When BaPbSn2Se4 (space group P2/m) is calculated with r2SCAN shifted to the HSE06 gap + SOC, the refractive index at 589 nm (at 30° from c) is 4.40, the refractive index at 589 nm (at 50° from a) is 4.51 and the refractive index at 589 nm (along b) is 4.53.